First-principles data

r2SCAN+SOC predicts that the (010) surface plane of orthorhombic TaW$_2$Mo (#71) (slab thickness = 6.7 Å) has a DOS near E$_F$ (about ±0.2 eV) of 0.893 states/eV per atom.
PBEsol predicts that the (100) surface plane of tetragonal Pd$_2$AuGa$_2$ (#127) (slab thickness = 3.6 Å) has a DOS near E$_F$ (about ±0.2 eV) of 0.541 states/eV per atom.
PBEsol predicts that the (010) surface plane of monoclinic FeNiB$_2$ (#11) (slab thickness = 9.0 Å) has a DOS near E$_F$ (about ±0.2 eV) of 0.536 states/eV per atom, a DOS spin polarization near E$_F$ of -11.04 % and a maximum local spin moment of 1.234 μ_B.
HSE06 predicts that tetragonal Rh$_2$ZnIn$_2$ (#127) has a DOS near E$_F$ (about ±0.2 eV) of 0.300 states/eV per atom.